Simulation summary

Formula & Symmetry & Case & Method & Remark & Result \\
\hline
ClCsF$_6$ & R-3m & -1% uniaxial strain along [11-20] & LDA & - & total energy per atom referenced to zero strain 0.053 meV atom⁻¹; longitudinal stress in uniaxial tension (+) or compression (−) -0.127 GPa \\
BaMgCu2P2 & P-3m1 & +1% biaxial strain in the (11-20) plane, other dimensions held & GGA-PBEsol & without LO-TO splitting & ω$_{max}$(Γ) 273 cm⁻¹ \\
AsBaK & F-43m & on the lattice of KBaP & DD-r²SCANH & - & computed electronic band gap 2.08 eV \\
MgMo$_2$S$_4$ & Fd-3m & - & r²SCAN & - & average volume per atom 19.0 Å^3/atom \\